DFT results

amorphous multicomponent oxide with In, Ga and Zn cations in a mole ratio of 1:3:6, H atom (neighbours Zn at 1.71 Å (which has 3 O), Zn at 1.76 Å (4 O), Zn at 1.93 Å (4 O); nearest O at 2.40 and 2.54 Å) at interstitial H (charge -1; as H on metal; nearest metals Zn at 1.7 Å, Zn at 1.8 Å, Zn at 1.9 Å, Zn at 2.4 Å and Ga at 3.1 Å) by HSE06 on r2SCAN geometries (remark: such values missed their lab check, which had only other elements; a learned potential made the glass; usually not the lowest form at this charge; includes a lasting rearrangement of the glass) -> ²H C_Q 0.038 MHz, quadrupole asymmetry parameter η 0.89